First-principles data

TiTaRu2(1 1 0) surface (P4/mmm), 4.3 Å film by WC → vacuum work function 4.2 eV
Hg2SSe(11-20) surface (P3m1), 8.5 Å film by PET-OMAD-S (machine-learned potential) → surface energy γ 0.2 J m-2
L12 TaCo3(1 1 1) surface, 4.1 Å film by PBE → DOS near E_F (about ±0.2 eV) 1.880 states/eV per atom
RhCu2(0 0 1) surface (I4/mmm), 21.8 Å film by PW91 (remark: doubtful: it includes the strain energy of another functional's geometry) → surface energy γ 1.6 J m-2